r²SCAN run on monoclinic Cs2TeO2F4 (C2/m), neutral vacancy on the fluorine sublattice, 36 atoms per supercell finished: mean outward shift of the defect site's first shell of neighbours = -0.123 Å, largest shift of a host atom = 0.287 Å
r²SCAN run on LaN2 (I4/mmm), neutral N vacancy, 24-atom cell finished: mean outward shift of the defect site's first shell of neighbours = -0.627 Å, largest shift of a host atom = 0.627 Å
r²SCAN run on monoclinic Ga2AlP3 (Cm), neutral vacancy on the gallium sublattice (site 4 of 4), 36 atoms per supercell finished: mean outward shift of the defect site's first shell of neighbours = -0.024 Å, largest shift of a host atom = 0.082 Å
r²SCAN run on orthorhombic YbCu4Al8 (Immm), neutral copper antisite on the aluminum site (10-fold site), 26 atoms per supercell finished: mean outward shift of the defect site's first shell of neighbours = -0.046 Å, largest shift of a host atom = 0.123 Å
r²SCAN run on trigonal ZrRuAl (P31m), neutral zirconium antisite on the aluminum site, 27 atoms per supercell finished: mean outward shift of the defect site's first shell of neighbours = 0.023 Å, largest shift of a host atom = 0.151 Å
r²SCAN run on tetragonal CaRh2Ge2 (P4/nmm), neutral vacancy on the rhodium sublattice (5-fold site), 30 atoms per supercell finished: mean outward shift of the defect site's first shell of neighbours = -0.137 Å, largest shift of a host atom = 0.197 Å
r²SCAN run on tetragonal Sr2Ir4ZnSn3 (P-4m2), neutral vacancy on the strontium sublattice, 30 atoms per supercell finished: mean outward shift of the defect site's first shell of neighbours = -0.025 Å, largest shift of a host atom = 0.123 Å
r²SCAN run on V (Pm-3n), neutral V vacancy (12-fold site), 32-atom cell finished: mean outward shift of the defect site's first shell of neighbours = -0.008 Å, largest shift of a host atom = 0.045 Å
PBEsol run on La2YPt4Ga3 (C222), neutral Pt vacancy (site 3 of 3), 30-atom cell finished: mean outward shift of the defect site's first shell of neighbours = -0.012 Å, largest shift of a host atom = 0.203 Å
r²SCAN run on trigonal ZnGa2SnO6 (P-3m1), neutral tin antisite on the gallium site, 40 atoms per supercell finished: mean outward shift of the defect site's first shell of neighbours = 0.108 Å, largest shift of a host atom = 0.152 Å
HSE06 run on trigonal CsAgPbF6 (P312), neutral vacancy on the fluorine sublattice, 27 atoms per supercell finished: mean outward shift of the defect site's first shell of neighbours = -0.237 Å, largest shift of a host atom = 0.722 Å
r²SCAN run on tetragonal Rb2KMnF6 (I4/m), neutral vacancy on the fluorine sublattice (4-fold site), 30 atoms per supercell finished: mean outward shift of the defect site's first shell of neighbours = 0.042 Å, largest shift of a host atom = 0.547 Å
r²SCAN run on monoclinic InAl2B3N6 (Cm), neutral vacancy on the nitrogen sublattice (site 1 of 6), 36 atoms per supercell finished: mean outward shift of the defect site's first shell of neighbours = 0.223 Å, largest shift of a host atom = 0.989 Å
PBEsol run on tetragonal TaC (tantalum(IV) carbide) (I4/mmm), neutral vacancy on the tantalum sublattice, -1.6% biaxial strain in the (001) plane, 32-atom supercell finished: mean outward shift of the defect site's first shell of neighbours = 0.003 Å, largest shift of a host atom = 0.061 Å
r²SCAN run on Co3NiCu4 (Amm2), neutral Cu vacancy (next to 4 Co, 6 Cu and 2 Ni), 32-atom cell finished: mean outward shift of the defect site's first shell of neighbours = -0.034 Å, largest shift of a host atom = 0.053 Å
r2SCAN+rVV10 run on Ge2BiGaTe5 (R3m), neutral Bi vacancy, 36-atom cell finished: mean outward shift of the defect site's first shell of neighbours = -0.069 Å, largest shift of a host atom = 0.230 Å
r²SCAN run on monoclinic MgZn3S3Te (Pm), neutral vacancy on the sulfur sublattice (site 3 of 3), 32 atoms per supercell finished: mean outward shift of the defect site's first shell of neighbours = -0.267 Å, largest shift of a host atom = 0.807 Å
r²SCAN run on orthorhombic Cu2MnSiS4 (Pmn2_1), neutral silicon antisite on the copper site, 32 atoms per supercell finished: mean outward shift of the defect site's first shell of neighbours = 0.026 Å, largest shift of a host atom = 0.242 Å
r²SCAN run on rhombohedral Pb2AsI (R3m), neutral vacancy on the lead sublattice (6-fold site), 28 atoms per supercell finished: mean outward shift of the defect site's first shell of neighbours = 0.033 Å, largest shift of a host atom = 0.117 Å
r²SCAN run on trigonal MgZn5S3Te3 (P3m1), neutral zinc antisite on the tellurium site (site 1 of 3), 36 atoms per supercell finished: mean outward shift of the defect site's first shell of neighbours = -0.099 Å, largest shift of a host atom = 0.230 Å
r²SCAN run on FeIr5 (Cmmm), neutral Fe vacancy, 48-atom cell finished: mean outward shift of the defect site's first shell of neighbours = -0.018 Å, largest shift of a host atom = 0.026 Å
r²SCAN run on Hf3AlC2 MAX phase (P63/mmc), neutral Hf vacancy (6-fold site), 36-atom cell finished: mean outward shift of the defect site's first shell of neighbours = 0.147 Å, largest shift of a host atom = 0.149 Å
PBEsol run on tetragonal USAs (P4/nmm), neutral vacancy on the sulfur sublattice, 24 atoms per supercell finished: mean outward shift of the defect site's first shell of neighbours = 0.015 Å, largest shift of a host atom = 0.041 Å
r²SCAN run on tetragonal Pd12CuSn3 (P4/mmm), neutral vacancy on the palladium sublattice (site 3 of 5), 32 atoms per supercell finished: mean outward shift of the defect site's first shell of neighbours = -0.043 Å, largest shift of a host atom = 0.073 Å
HSE06 run on monoclinic CaTa2O6 (calcium metatantalate) (C2/m), neutral vacancy on the calcium sublattice, 36 atoms per supercell finished: mean outward shift of the defect site's first shell of neighbours = 0.227 Å, largest shift of a host atom = 0.311 Å
r²SCAN run on tetragonal Ag2HgGeTe4 (I-4), neutral vacancy on the silver sublattice (site 2 of 2), 32 atoms per supercell finished: mean outward shift of the defect site's first shell of neighbours = -0.188 Å, largest shift of a host atom = 0.207 Å
r²SCAN run on rhombohedral Ti3Nb3Ir2 (R32), neutral niobium antisite on the iridium site, 32 atoms per supercell finished: mean outward shift of the defect site's first shell of neighbours = 0.040 Å, largest shift of a host atom = 0.066 Å
r²SCAN run on orthorhombic Ca4Bi6O13 (Amm2), neutral vacancy on the oxygen sublattice (site 1 of 5), 46 atoms per supercell finished: mean outward shift of the defect site's first shell of neighbours = -0.318 Å, largest shift of a host atom = 0.341 Å
r²SCAN run on VNi2Zn (P4/mmm), neutral Ni vacancy, 32-atom cell finished: mean outward shift of the defect site's first shell of neighbours = -0.017 Å, largest shift of a host atom = 0.047 Å
r²SCAN run on monoclinic Ta3Nb5P8 (Cm), neutral vacancy on the niobium sublattice (site 2 of 5), 32 atoms per supercell finished: mean outward shift of the defect site's first shell of neighbours = -0.017 Å, largest shift of a host atom = 0.066 Å
r²SCAN run on Sc2Zn3O6 (R3m), neutral Zn vacancy (site 2 of 3), 44-atom cell finished: mean outward shift of the defect site's first shell of neighbours = 0.217 Å, largest shift of a host atom = 0.260 Å
r²SCAN run on tetragonal CaLa4Ag5 (P4/mmm), neutral silver antisite on the calcium site, 40 atoms per supercell finished: mean outward shift of the defect site's first shell of neighbours = -0.227 Å, largest shift of a host atom = 0.234 Å